r2SCAN gives AgAu5Zn2 (Pbam) a ρλ product along the least favorable axis of 11.4 ×10⁻¹⁶ Ω m².
r2SCAN+rVV10 predicts that C22H30MgN4O12 (P-1) has an average volume per atom of 8.9 Å³ per atom.
r2SCAN gives Li2W2O7 (P-1) an E_coh (SOC) of 5.85 eV atom⁻¹.
r2SCAN+rVV10 gives K2VSeS2 (P-1) a number of electrons in occupied 3p states per K atom of 6.0, a band center ε_3p − E_VBM of occupied K states of -13.93 eV, a number of electrons in occupied 3d states per V atom of 3.8, a band center ε_3d − E_VBM of occupied V states of -2.58 eV, a number of electrons in occupied 4p states per Se atom of 4.8 and a band center ε_4p − E_VBM of occupied Se states of -2.19 eV.
r2SCAN gives AcAg2Zn3 (P6/mmm) an E_form of -0.26 eV atom⁻¹.
r2SCAN gives LiAc2TcO6 (P21/c) a hole effective mass at 13° from the c axis of 5.0 mₑ, a hole eff. mass (b direction) of 8.2 mₑ and a hole eff. mass (13° from bc-plane normal) of 14 mₑ.
r2SCAN predicts that Ti8BiSb2 (C2/m) has a Fermi-level DOS including spin-orbit effects of 0.55 per eV per atom.
r2SCAN predicts that Zr3SnC (Cmcm) has a ρλ product along the least favorable axis of 35.4 ×10⁻¹⁶ Ω m².